Simulation summary

[HSE06 hybrid DFT] Rb2MnSO4F3 (space group P21/c): theoretical minimum direct band gap = 3.65 eV
[HSE06 hybrid DFT] NiNd2O4 (space group I4/mmm) (remark: 4f levels left out): theoretical minimum direct band gap = 3.11 eV
[HSE06 hybrid DFT] RbPaB2O6 (space group C2/c): theoretical minimum direct band gap = 5.18 eV, theoretical fundamental gap including spin–orbit effects = 4.97 eV, theoretical direct band gap with SOC = 4.97 eV
[HSE06 hybrid DFT] InAg2KCl6 (space group R3): theoretical minimum direct band gap = 3.23 eV, theoretical fundamental gap including spin–orbit effects = 3.20 eV